Within HSE06+D3(BJ), W3ReSe4Te4 (#44) is found to have a density of states within about 0.4 eV of the Fermi level of 0.158 states/eV per atom.
Sc4Ir3Ag (#123) was studied in DFT-LDA (remark: doubtful), where its density of states within about 0.4 eV of the Fermi level equals 0.506 states/eV per atom.
Within HSE03, a neutral N vacancy (site 2 of 4) in V3Mo5N8 (P2/m) (32-atom cell) is found to have a density of states within about 0.4 eV of the Fermi level of 0.317 states/eV per atom.
Zr2AgAl2 (#127) was studied in DFT-LDA, where its density of states within about 0.4 eV of the Fermi level equals 0.527 states/eV per atom.
A neutral Ge vacancy (7-fold site) in Na5GaGe2 (P21/m) (32-atom cell) was studied in DFT (PBEsol), where its density of states within about 0.4 eV of the Fermi level equals 0.238 states/eV per atom.
Within HSE06 hybrid DFT, a neutral Ge monovacancy (V_Ge) in ZrWGe (#62) (24-atom supercell) is found to have a density of states within about 0.4 eV of the Fermi level of 0.338 states/eV per atom.
Within r2SCAN meta-GGA, a neutral Ca vacancy in CaZn4Al2 (I4/mmm) (28-atom cell) is found to have a density of states within about 0.4 eV of the Fermi level of 0.311 states/eV per atom.
Pd at the Si position (Pd_Si) in eta-Fe5Si3 (dopant: Pd, 16.7%) was studied in AM05, where its density of states within about 0.4 eV of the Fermi level equals 0.854 states/eV per atom, its spin polarisation near the Fermi level equals -42.86 %, its net spin moment of the cell equals 18.92 μB and its largest spin moment on one atom equals 2.474 μB.